Calculated properties

formula & case & theory & remark & result \\
\hline
a CuInP2S6-type monolayer of AgLaP2Se6 & relaxed from a polar start, dipole pointing down & r2SCAN & not checked against measurements & lattice constant 6.744 angstrom; thickness from atomic positions (z_max − z_min) 3.53 angstrom; vertical 2D polarization (up is positive) -1.48 pC/m; V(top vacuum) − V(bottom vacuum) -0.167 V \\
bilayer of MoSiGeN4 (N-Si-N-Mo-N-Ge-N from the bottom) on MoSiGeN4 (N-Ge-N-Mo-N-Si-N from the bottom) sliding from AbBcBbA BcCaCcB to AbBcBbA CaAbAaC stacking & stacking listed bottom to top, anions in uppercase & LDA & not checked against measurements & lattice parameter fixed to that of the isolated monolayer 2.927 angstrom; change in the electrostatic potential offset (upper vacuum plateau minus lower) -340.4 mV; reversible 2D polarisation P_⊥ (half the absolute change in perpendicular dipole moment per unit area) 1.507 pC/m; barrier height along the sliding path 11.63 meV per unit cell; E_barrier/A for interlayer sliding 1.568 meV/Å²; maximum interlayer shear stress 466 MPa \\
a bilayer of SnSSe (Se-Sn-S from the bottom) on ZrS2 sliding from AbC AcB to AbC BaC stacking & sites lettered from the bottom, anions in capitals, strained to a common lattice & LDA & not checked against measurements & lattice constant 3.650 angstrom; change in the electrostatic potential offset (upper vacuum plateau minus lower) -87.4 mV; reversible 2D polarisation P_⊥ (half the absolute change in perpendicular dipole moment per unit area) 0.387 pC/m; sliding energy barrier from AbC AcB stacking 27.60 meV per unit cell; sliding barrier normalized by interface area, out of AbC AcB stacking 2.392 meV/Å²; sliding energy barrier from AbC BaC stacking 2.91 meV per unit cell \\
antiparallel bilayer of Bi2Te3 sliding from AbCaB CbAcB to AbCaB AcBaC stacking & stacking listed bottom to top, anions in uppercase & LDA & not checked against measurements & lattice parameter fixed to that of the isolated monolayer 4.310 angstrom; change in the electrostatic potential offset (upper vacuum plateau minus lower) -141.0 mV; reversible 2D polarisation P_⊥ (half the absolute change in perpendicular dipole moment per unit area) 0.624 pC/m; barrier height along the sliding path 43.90 meV per unit cell; E_barrier/A for interlayer sliding 2.729 meV/Å²; maximum interlayer shear stress 568 MPa \\
a parallel bilayer of Sb2Te3 sliding from AbCaB CaBcA to AbCaB AbCaB stacking & sites lettered from the bottom, anions in capitals & r2SCAN+rVV10 & - & lattice parameter fixed to that of the isolated monolayer 4.263 angstrom \\
bilayer of HfSSe (Se-Hf-S from the bottom) on GaSe sliding from AbbA BcA to AbbA CaB stacking & site letters run upward, cations lowercase and anions uppercase, layers constrained to equal in-plane lattice constants & optB86b-vdW & not checked against measurements & lattice constant 3.720 angstrom; change in the electrostatic potential offset (upper vacuum plateau minus lower) 100.9 mV; reversible 2D polarisation P_⊥ (half the absolute change in perpendicular dipole moment per unit area) 0.446 pC/m \\
ZrSSe over SnSe2 (S, Zr and Se planes from the bottom up) under AbC AbC-to-AbC BcA sliding & site letters run upward, cations lowercase and anions uppercase, layers constrained to equal in-plane lattice constants & r2SCAN+rVV10 & not checked against measurements & lattice constant 3.773 angstrom; biaxial lattice strain on SnSe2 -1.11 %; in-plane biaxial strain of the ZrSSe (S-Zr-Se, bottom to top) layer 1.07 %; magnitude of the vacuum-level difference across a freestanding ZrSSe layer on this lattice 0.092 V; change in the electrostatic potential offset (upper vacuum plateau minus lower) 14.4 mV; reversible 2D polarisation P_⊥ (half the absolute change in perpendicular dipole moment per unit area) 0.064 pC/m \\